Computed values

PBEsol run on W₃CuAl₂ [P2/m] (remark: without LO-TO splitting) finished: highest optical phonon frequency at Γ = 347 cm^-1
PBEsol run on Sc₂NiZn₃ [R3̄m] (remark: without LO-TO splitting) finished: highest optical phonon frequency at Γ = 286 cm^-1